Li2CuBiS4 (space group Pc); PET-MAD-S 1.6 (machine-learned potential); shear modulus (Hill average) 13.69 GPa; Young's modulus (Hill average) 36.64 GPa; Poisson's ratio (Hill average) 0.338; longitudinal speed of sound in a polycrystal 3.779 km/s; transverse speed of sound in a polycrystal 1.868 km/s; elastic Debye temperature 223.0 K